Q: What does r²SCAN give for YMg2Ni9 [R-3m]?
A: The mean Bader charge on yttrium atoms is 1.71 e, the mean Bader charge on magnesium atoms is 1.59 e and the mean Bader charge on nickel atoms is -0.54 e.

Task: estimate the r²SCAN result for Er₂Ni₁₂P₇ [P6̄, #174].
Answer: ρλ figure of merit along the worst transport axis 59.8 ×10⁻¹⁶ Ω m²

Task: estimate the r²SCAN+rVV10 result for C12OBr10 [P-1].
Answer: mean Bader charge on carbon atoms 0.09 e, mean Bader charge on oxygen atoms -1.19 e and mean Bader charge on bromine atoms 0.00 e

Q: What does r²SCAN give for TiTaMnFe [P4mm, #99]?
A: The density of states at the Fermi level with spin-orbit coupling is 0.28 per eV per atom and the cohesive energy including spin-orbit coupling is 5.15 eV per atom.

Task: estimate the r²SCAN result for La2Rh5Zn2In [P4/mbm].
Answer: orbital-resolved DOS at E_F for La 5d (eV⁻¹ per La atom) 0.36, orbital-resolved DOS at E_F for La 4f (eV⁻¹ per La atom) 0.055, orbital-resolved DOS at E_F for Rh 4d (eV⁻¹ per Rh atom) 0.51, orbital-resolved DOS at E_F for Zn 3d (eV⁻¹ per Zn atom) 0.012, orbital-resolved DOS at E_F for In 5s (eV⁻¹ per In atom) 0.061 and orbital-resolved DOS at E_F for In 5p (eV⁻¹ per In atom) 0.52

Q: What does r²SCAN+rVV10 give for PbC₂O₄ [P1̄, #2]?
A: The energy spacing of the two uppermost valence bands is 0.49 eV.

Q: What does r²SCAN+rVV10 give for Rb₄Au₆S₅ [P6̄2c, #190]?
A: The shear elastic modulus is 8.6 GPa, the Young's modulus E is 22.9 GPa, the Poisson's ratio ν is 0.33, the density ρ is 6.70 g/cm3, the bulk modulus is 22.8 GPa and the A^U is 0.04.

Task: estimate the r²SCAN result for Ta₅Al₄ [P6₃/mcm, #193].
Answer: unscreened plasma frequency 2.77 eV, rms electron group velocity at E_F 3.83 ×10⁵ m/s, figure of merit ρ_0λ 25.6 ×10⁻¹⁶ Ω m², ω_p,min 2.55 eV, highest plasma frequency ω_p in any direction 3.17 eV and best-axis ρλ 21.1 ×10⁻¹⁶ Ω m²

Task: estimate the r²SCAN result for tin-119 Mössbauer spectra of Au₃Sn₃Sb [P2₁/m, #11].
Answer: mean isomer shift δ with respect to CaSnO₃ or SnO₂ 2.46 mm/s

Task: estimate the r²SCAN result for Ca₂Au₇Al₃ [P2/m, #10].
Answer: Au–Al nearest-neighbor distance 2.61 Å and Ca–Au nearest-neighbor distance 3.10 Å

Q: What does r²SCAN give for ordered Hf₀.₅Ti₁.₅Rh₃ [P2₁/m, #11]?
A: The Ti–Rh nearest-neighbor distance is 2.45 Å and the Hf–Rh nearest-neighbor distance is 2.73 Å.

Q: What does r²SCAN give for BaSrNi₂P₂ [P3̄m1, #164]?
A: The Ni–P nearest-neighbor distance is 2.27 Å, the Sr–P nearest-neighbor distance is 3.18 Å and the Ba–Ni nearest-neighbor distance is 3.32 Å.